DFT results

crystal; space group; case; functional; remark; result; expt.
Fe2Co5Ge; Pbam; Si substituting for Ge, 1 in 4; PBEsol+DMFT; -; "largest lasting moment of a d shell in the paramagnet 2.441 μB; largest instantaneous moment of a d shell 2.695 μB"; -
Ca2LaAlN; P4/mmm; neutral La-on-Al antisite, 30-atom cell, from the pure elements; HSE06; doubtful: it includes the strain energy of another functional's geometry; formation energy 2.43 eV; -
MnScGe; I4/mmm; (001) facet, 13.4 Å film; LDA; -; net magnetic moment 0.44 μB per atom; -
Y₃PSe₂; -; (10-10) film, about 14 Å thick ({211} on the underlying cubic axes), with Sc for the outermost Y; r2SCAN; -; work function 3.63 eV; -
Sc₆SbSe₅; C2/m; -; r2SCAN; -; volume 21.3 Å³ per atom; -
ReMnCaO₈; Cm; -; r2SCAN+D3(BJ); -; "density 4.140 g/cm³; mean distance to the nearest neighbour 1.715 Å; mean distance from Mn to its 4 nearest neighbours 1.592 Å; mean distance from Re to its 4 nearest neighbours 1.726 Å"; -
Al₄Ta₂Zr; I4/mmm; (101) facet, 8.4 Å film; r2SCAN+SOC; -; work function 4.52 eV; -
Cs₂SiH₆; Fm3̄m; (110) facet, 5.9 Å film; LDA; -; electron affinity 2.19 eV; -
Ti₃AsSe₃; P6₃/m; (0001) facet, 8.8 Å film; HSE06; -; density of states within about 0.2 eV of the Fermi level 0.650 states/eV per atom; -
Ta2VRu5; Pbam; Hf substituting for V, 1 in 4; LDA; -; density of states within about 0.4 eV of the Fermi level 0.604 states/eV per atom; -
LaYO2Te; I4mm; (100) surface, 4.0 Å film; r2SCAN; -; calculated smallest direct gap 2.358 eV; -
Cd₃O₂Cl₂; P2₁/c; -; LDA; -; volume 17.6 Å³ per atom; -
Ta4CN; C2/m; -; HSE06; doubtful: it includes the strain energy of another functional's geometry; formation energy -0.87 eV per atom; -
Ag₂CaGeF₈; Cmmm; Geᵢ (q = 0), 24-atom cell; GW (G0W0 from r2SCAN); -; calculated gap between filled and empty levels 2.472 eV; -
fcc elemental silver; -; -; r2SCAN; -; lattice constant a 4.105 Å; a = 4.085 Å (fcc)
PtSi₂; Pnnm; (010) facet, 12.0 Å film; HSE06; -; calculated band gap 0.00 eV; -
Ga2AlP3; P3m1; neutral Al vacancy (site 2 of 2), 36-atom cell, from the pure elements; PBEsol; -; formation energy 4.80 eV; -
AgAuCa₆; I4/mmm; (100) facet, 5.2 Å film; HSE06; -; work function 2.67 eV; -
Mg₅CaSe₆; C2/m; -; N12; doubtful; mean electron effective mass 0.15 electron masses; -
double half-Heusler InNi₂Ti₂Sb; -; -; PET-OMat-S (machine-learned potential); -; bulk modulus 119 GPa; -
Ni2CuTe2S4; Cm; -; HSE06+D3(BJ); -; formation energy -0.23 eV per atom; -
Sn₂CaTe₃; Immm; -; r2SCAN+SOC; doubtful: it includes the strain energy of another functional's geometry; formation energy -0.78 eV per atom; -
MoTa₂Zr₂C₅; C2/m; V_Zr (q = 0), 30-atom cell, from the pure elements; PBEsol; -; formation energy 6.20 eV; -
NiFeHfSi₂; I4̄m2; Zn_Si, 1 in 10; r2SCAN; -; density of states within about 0.4 eV of the Fermi level 0.502 states/eV per atom; -